Q: What does LDA give for BaMg4Ge2Si [P4/mmm]?
A: The ΔE_f is -0.4 eV/atom.

Task: estimate the r²SCAN result for SrAu2AgGe [Imm2].
Answer: ΔE_f -0.5 eV/atom

Q: What does r²SCAN give for Ba3Lu2Se6 [No. 139]?
A: The ΔE_f is -2.2 eV/atom.

Task: estimate the rev-vdW-DF2 result for TiIn3 [No. 139].
Answer: ΔE_f 0.0 eV/atom

Task: estimate the AM05 result for BeCdSn2Sb2As2 [No. 42] (remark: doubtful: it includes the strain energy of another functional's geometry).
Answer: ΔE_f 0.0 eV/atom

Task: estimate the r2SCAN+D3(BJ) result for Y4O4IBr3 [No. 8].
Answer: ΔE_f -3.3 eV/atom

Q: What does rSCAN give for Mg4HgO5 [I4/m] (remark: doubtful: it includes the strain energy of another functional's geometry)?
A: The ΔE_f is -2.4 eV/atom.

Q: What does HSE06 give for Ti2MoC [No. 12]?
A: The ΔE_f is -0.5 eV/atom.